DFT results

Ca2TiO4 (P4122, no. 91), (110) surface plane; r2SCAN meta-GGA; adsorption energy of intact H2 (r²SCAN) -0.15 eV
Cu3O2(BO3) (P21/c, no. 14), (100) surface plane; r2SCAN meta-GGA; adsorption energy of intact H2 (r²SCAN) -0.08 eV
LaNiSn2 (Cmcm, no. 63), (010) surface plane; r2SCAN meta-GGA; adsorption energy of intact H2 (r²SCAN) -0.17 eV
Sc3SeS3 (I4132, no. 214), (100) surface plane; r2SCAN meta-GGA; adsorption energy of intact H2 (r²SCAN) -0.19 eV
chalcopyrite BeSiAs2, (110) surface plane; r2SCAN meta-GGA; adsorption energy of intact H2 (r²SCAN) -0.06 eV
V11Ge8 (Pnma), (100) surface; r2SCAN meta-GGA; adsorption energy of intact H2 (r²SCAN) -0.51 eV
PdSO3 (P21/m, no. 11), (001) surface plane; r2SCAN meta-GGA; adsorption energy of intact H2 (r²SCAN) -0.39 eV
Ce3PI3 (I4132, no. 214), (100) surface plane; r2SCAN meta-GGA; adsorption energy of intact H2 (r²SCAN) -0.13 eV
Zr3TiO8 (I-42m), (001) surface; r2SCAN meta-GGA; adsorption energy of intact H2 (r²SCAN) -0.09 eV
PbCu2SiS4 (P3221, no. 154), (10-10) surface plane; r2SCAN meta-GGA; adsorption energy of intact H2 (r²SCAN) -0.17 eV
ZrNb2C3 (Immm, no. 71), (010) surface plane; r2SCAN meta-GGA; adsorption energy of intact H2 (r²SCAN) -0.16 eV
Cu2CdSiS4 (Pmn21), (110) surface; r2SCAN meta-GGA; adsorption energy of intact H2 (r²SCAN) -0.06 eV
Cs2Y2Sb2Se9 (C2/m, no. 12), (10-1) surface plane; r2SCAN meta-GGA; adsorption energy of intact H2 (r²SCAN) -0.07 eV
Ba2CuSn3 (Fmmm, no. 69), (010) surface plane; r2SCAN meta-GGA; adsorption energy of intact H2 (r²SCAN) -0.16 eV
ZrGe2 (Cmcm), (021) surface; r2SCAN meta-GGA; adsorption energy of intact H2 (r²SCAN) -0.11 eV
TiCr2AlC2 (P63/mmc), (10-10) surface; r2SCAN meta-GGA; adsorption energy of intact H2 (r²SCAN) -0.30 eV